Calculated properties

Compound  Symmetry  Theory  Atomic volume [Å^3/atom]
Zn₃SnO₅  Pmn2₁  r2SCAN+rVV10  11.6